With r2SCAN+D3(BJ), we obtain for Ba₃MoO₆ in C2/m a static dielectric constant ε0 of 34.9.